Simulation summary

Mg2H(BH4)3 [No. 155] / DFT-r2SCAN / computed volume deformation potential of the minimum direct band gap: 1.38 eV